Calculated properties

hybrid DFT (HSE06) predicts that Ag2ZnGeSSe3 [Cm] has an average of the 4 shortest interatomic distances from the Zn site of 2.473 Å.

DFT (r2SCAN) gives CdZn4Se3Te2 [Cm] an average of the 4 shortest interatomic distances from the Zn site of 2.530 Å.